Calculated properties

We ran PBEsol on HSE06 geometries on a F–Sn defect pair (F$_{\mathrm{i}}$–Sn$_{\mathrm{Ga}}$) in InGaZnO$_4$ [P2/m] (Ga and Zn ordered in rows, charge +1, spin 1/2, about Cs symmetry, nucleus: Ga with 4 O at 1.81 to 1.86 Å, 1.81 Å from the atom with the most spin) and found that its quadrupole coupling eQVzz/h of ⁶⁹Ga is 17.7 MHz and its net spin on the atom (in its Voronoi cell) is -0.004 electrons.

We ran CCSD(T)//ωB97X-D3(BJ) on the gas-phase EI fragmentation InHFCl + e⁻ → [InFCl]⁺ + H + 2e⁻ (remark: not checked against measurements) and found that its thermochemical threshold energy at 0 K is 11.43 eV.

We ran r²SCAN on interstitial O in amorphous In-Ga-Zn oxide (In:Ga:Zn = 2:1:3) (at a site where it rests at charge 0 as a peroxide ion, with O bonded to Zn at 1.95 Å, Zn at 2.13 Å, In at 2.24 Å, and O bonded to Zn at 2.02 Å, Ga at 2.16 Å, Zn at 2.47 Å) (remark: a learned potential made the glass; not checked against measurements, and a related check on crystals missed; a single hole may be bound too weakly; one site in one model; a lower form of another sort isn't counted) and found that its transition level below conduction band (0/-1) is 0.03 eV and its transition level above valence band (0/-1) is 1.08 eV.

When a single Al adatom on bare cubic TaN(100), distorted is calculated with rev-vdW-DF2 (remark: a soft, vacancy-free slab, unlike the real crystal), the distance to the nearest N atom (at its lowest site) is 1.99 Å, the height above the clean surface's outermost atom (at its lowest site) is 1.47 Å, the Bader charge (at its lowest site) is 0.43 e and the magnitude of its Hirshfeld spin moment (at its lowest site) is 0.00 μB.

When the SiH(OH)-Si + HF reaction in water (Si–Si cleavage, (100)-like edge of the H-capped Si10 cage) (3 extra explicit H2O, [etchant] = 1 M, associative pathway) is calculated with PBE0-D3(BJ)/SMD//B3LYP-D4 (remark: this method missed its lab check; the change with temperature is unreliable), the log10 of the Eyring rate per bond in s⁻¹ (80 °C, 1 mol/L of etchant) is 0.7.

When SiCl$_2$F* → SiClF* + Cl* on the Si-terminated Mo$_3$Si(110) surface is calculated with harmonic transition-state theory on rev-vdW-DF2 (remark: this method missed its lab check on barriers), the log10 of the forward rate constant in s⁻¹ (200 °C) is 9.3, the log10 of the forward rate constant in s⁻¹ (300 °C) is 9.9, the log10 of the forward rate constant in s⁻¹ (400 °C) is 10.4 and the log10 of the backward rate constant in s⁻¹ (300 °C, per site at unit coverages) is 11.4.

We ran LAK on L21 Cu$_2$ScAl (remark: not checked against measurements) and found that its product ρλ of resistivity and mean free path (constant mean free path) is 12.9 ×10⁻¹⁶ Ω m².

When Cu replacing Sc at the coincidence interface of Al$_3$Sc(111) with O-terminated α-quartz SiO$_2$(0001) (solute on the most open Sc site, one per 0.87 nm², 3:4 cell match, 30° rotation, SiO$_2$ strain 1.7% and 1.7%) is calculated with r²SCAN (remark: not checked against measurements; an idealized interface, with no sites tried inside the SiO2; the partner has distorted; a lower structure may exist; the solute relaxes over 1 Å off that site), the segregation energy from a substitutional site in bulk Al3Sc (negative if bound) is -1.03 eV.

When the band of the O-H stretch of weakly hydrogen-bonded OH bonded to Si (3 modes per cell) at the reacting site before the step O-H* + Hf(OMe)4 → O-Hf(OMe)3* + MeOH on low-cristobalite SiO$_2$(101) (single-silanol coverage: 4.9 nm⁻²) (cell area 1.6 nm²) is calculated with r2SCAN+rVV10 (remark: such values missed their lab check in r2SCAN+rVV10; rough for a hydrogen-bonded group), the anharmonic wavenumber (Morse estimate) is 3498 cm-1.

We ran r2SCAN on r2SCAN+rVV10 geometries on a C atom (bonded to H and 2 C, and to Ni of the surface) of intact adsorbed hexafluoroacetylacetone (enol) on bare NiAl (110) substrate (surface concentration Γ = 1.08 nm⁻²) and found that its Bader charge of C (ground state) is -0.13 e, its Bader charge of C (with the core hole, counting its charge) is -1.19 e and its adsorbate's gain of Bader electrons with the core hole (which overstates the charge transfer) is 0.83.

We ran ωB97X-D3(BJ) on gaseous ScCl3(CO)⁺ (doublet, cation of: carbonyltrichloroscandium) and found that its Hirshfeld charge on the Sc atom is 0.71 e, its least positive Hirshfeld charge on one Cl atom is -0.11 e, its most positive Hirshfeld charge on one Cl atom is 0.06 e, its Hirshfeld charge on the carbonyl ligand is 0.29 e, its Hirshfeld spin population on the Sc atom is 0.00 and its lowest Hirshfeld spin population on one Cl atom is 0.00.

We ran PBEsol + Landauer transport on the Si-terminated fluorite CoSi2(111) / MnP-type NiSi(010) junction (stacking from bottom to top, 9:4 coincidence cell, strain ≤ 2.3%, close-packed rows rotated by 14° from one crystal to the next) (remark: the same calculation in r2SCAN missed its lab check on sharp joins of pure metals; an idealized interface) and found that its specific resistance is 2.25 fΩ m², its mean electron reflection probability (incident from the lower CoSi2) is 67.6 %, its mean electron reflection probability (incident from the upper NiSi) is 52.6 % and its Landauer conductance per area is 0.2676 ×10¹⁵ S/m².

When Lu$_5$Pb$_3$ [P6$_3$/mcm] (after r2SCAN structural relaxation) is calculated with r2SCAN + Boltzmann transport with a constant mean free path (remark: this method missed its lab check), the ordinary weak-field Hall coefficient at 295 K (negative if electron-like) (field along a) is -9.02 ×10⁻¹⁰ m³/C, the ordinary weak-field Hall coefficient at 295 K (negative if electron-like) (field along c) is 0.880 ×10⁻¹⁰ m³/C and the ordinary weak-field Hall coefficient at 295 K (negative if electron-like) (averaged over directions) is -5.72 ×10⁻¹⁰ m³/C.

We ran r2SCAN+rVV10//rev-vdW-DF2 on Fe(PH$_3$)(CO)$_4$(s) (molecular crystal, space group Cc, 2 formula units per primitive cell) (remark: the same calculation in rev-vdW-DF2 missed its lab check on differences between like compounds) and found that its static sublimation energy (no vibrations) is 86.6 kJ/mol and its sublimation enthalpy at 298 K is 80.4 kJ/mol.

We ran PBEsol with a finer k-mesh on r2SCAN+rVV10 geometries on a short-circuited SrRuO$_3$/BaTiO$_3$/SrRuO$_3$ (001) capacitor with a tetragonal P4mm film and RuO$_2$-terminated electrodes (17 cation planes thick, ending in BaO, cubic perovskite SrRuO3 strained to fit the film, abrupt single-domain model, with Pb in place of all the outermost cations at its top interface) (remark: not checked against measurements) and found that its energy difference between the polarities (polarized up minus down) is 0.03 J/m².

When hydrogen interstitial (H_i) in amorphous In-Zn oxide with In:Zn = 1:1 (sample #5, 162 atoms) is calculated with DD-PBE0 (remark: a learned potential made the glass; not checked against measurements), the transition level below conduction band (+1/-1, between each charge's most stable site, counting only the hydride at -1) is -0.81 eV and the transition level below conduction band (+1/-1, between each charge's most stable site) is -0.62 eV.